{"formula": "TiN(100)/Li2AgSb(110) contact, lattice match 2", "xc": "r2SCAN+rVV10 with HSE06 band edges", "remark": "this method failed a lab check: a barrier's change between two metals on one substrate", "n-type Schottky barrier [eV]": 0.843, "p-type Schottky barrier [eV]": -0.178}
{"formula": "TaO2(100)/polar orthorhombic ZrO2(210) contact", "xc": "r2SCAN+rVV10 with HSE06 band edges", "remark": "this method failed a lab check: a barrier's change between two metals on one substrate", "n-type Schottky barrier [eV]": 0.988, "p-type Schottky barrier [eV]": 4.51}
{"formula": "TaN(11-20) [P-6m2]/AgCoO2(0001) contact", "xc": "r2SCAN+rVV10 with HSE06 band edges", "remark": "this method failed a lab check: a barrier's change between two metals on one substrate", "n-type Schottky barrier [eV]": 1.46, "p-type Schottky barrier [eV]": 1.33}
{"formula": "1L-WS2 on an Al(100) electrode", "xc": "r2SCAN+rVV10 with HSE06 band edges", "remark": "this method failed a lab check: a barrier's change between two contacts, against spectra", "n-type Schottky barrier [eV]": 0.643, "p-type Schottky barrier [eV]": 1.42}